DFT results

| compound | space group | case | functional | remark | ¹⁷O quadrupole coupling constant [MHz] | Voronoi atomic spin population ρ [electrons] |
|---|---|---|---|---|---|---|
| HfO$_2$ | #29 | Sc–Ta complex (Sc$_{Hf}$–Ta$_{Hf}$), charge +1, spin 1/2, about C1 symmetry, nucleus: O with 3 Hf at 2.01 to 2.23 Å, 2.57 Å from the atom with the most spin | r2SCAN on HSE06 geometries | the electron may be partly the host's own | 1.95 | 0.106 |